Q: What does DD-PBE0 on HSE06 geometries give for the Cd_Ga-v_N complex in α-gallium mononitride (charge +1, spin 1/2, about Cs symmetry, nucleus: N with 4 Ga at 1.90 to 1.97 Å, 3.65 Å from the atom with the most spin, mean of 2 alike) (remark: this charge is never the stable one)?
A: The isotropic ¹⁴N hfcc is 4.22 MHz, the ¹⁴N dipolar HFCC A_dip (A∥ = A_iso + 2A_dip) is 1.61 MHz, the ¹⁴N NQCC is 0.69 MHz and the net spin within the atom's Voronoi cell is 0.030 electrons.

Task: estimate the DD-PBE0 on HSE06 geometries result for C on N's site next to interstitial H in h-BN [P63/mmc] (at the measured lattice, charge -1, spin 1/2, about C3v symmetry, nucleus: N with 3 B at 1.44 to 1.45 Å, 5.16 Å from the atom with the most spin, mean of 3 alike) (remark: this charge is never the stable one).
Answer: isotropic ¹⁴N hfcc 1.08 MHz, ¹⁴N dipolar HFCC A_dip (A∥ = A_iso + 2A_dip) 0.13 MHz, ¹⁴N NQCC -0.13 MHz and net spin within the atom's Voronoi cell 0.004 electrons

Task: estimate the r2SCAN on HSE06 geometries result for W on Al's site in wurtzite AlN [P63mc] (charge +1, spin 1, about C3v symmetry, nucleus: N with 3 Al at 1.91 Å and 1 W at 2.09 Å, 2.09 Å from the atom with the most spin) (remark: in a test radical the isotropic part was over 25% off the all-electron value).
Answer: isotropic ¹⁴N hfcc 0.13 MHz and ¹⁴N dipolar HFCC A_dip (A∥ = A_iso + 2A_dip) -1.12 MHz